Calculated properties

At the r2SCAN meta-GGA level, BeZnGe2N4 in I-4, tetragonal (at 600 K) shows a lattice thermal conductivity within one 100 nm grain (a) of 11 W/(m K), a lattice thermal conductivity within one 100 nm grain (b) of 11 W/(m K) and a lattice thermal conductivity within one 100 nm grain (c) of 12 W/(m K).

At the r2SCAN meta-GGA level, Sr7H12Cl2 in P-6 (at 300 K) shows a lattice thermal conductivity within one 100 nm grain (a) of 2.9 W/(m K), a lattice thermal conductivity within one 100 nm grain (b) of 2.9 W/(m K) and a lattice thermal conductivity within one 100 nm grain (c) of 5.7 W/(m K).

According to r2SCAN+rVV10, Ba6Te3Se2S in C2/m, monoclinic (at 600 K) has a lattice thermal conductivity within one 100 nm grain (a) of 1.5 W/(m K), a lattice thermal conductivity within one 100 nm grain (b) of 1.5 W/(m K) and a lattice thermal conductivity within one 100 nm grain (c) of 1.5 W/(m K).

According to r2SCAN meta-GGA, paracostibite (cobalt sulfoantimonide) (at 600 K) has a lattice thermal conductivity within one 100 nm grain (a) of 4.8 W/(m K), a lattice thermal conductivity within one 100 nm grain (b) of 5.4 W/(m K) and a lattice thermal conductivity within one 100 nm grain (c) of 3.6 W/(m K).